Within PBEsol, Ru₅Pt₃ in C2/m is found to have a Ru-site bond length averaged over the 12 nearest neighbours of 2.699 angstrom.